First-principles data

* TiN(100) (clean surface), reaction InMe3 → C3H8In* + H* (by C-H scission, on the surface's metal atoms; InMe3 = trimethylindium), 1.16 nm² cell, gas at 10 Pa: transition-state theory on rev-vdW-DF2//r2SCAN+rVV10 (remark: this method missed its lab check on sticking probabilities; assumes that the H is carried off; with estimated vibrations) log10 of the net rate per site in s⁻¹ at 150 °C, ignoring competing reactions -9.0, log10 of the net rate per site in s⁻¹ at 250 °C, ignoring competing reactions -7.6, log10 of the net rate per site in s⁻¹ at 350 °C, ignoring competing reactions -6.6, log10 of the net rate per site in s⁻¹ at 450 °C, ignoring competing reactions -5.9